an O vacancy near the interface of GeO2 on Ge(001), 0.4 Å into the amorphous GeO2 from interface 1, at a site bonded to 2 Ge
functional: TASK
remark: one site in one model; shallow levels aren't counted
stable charge across the gap of Ge: 0.00 e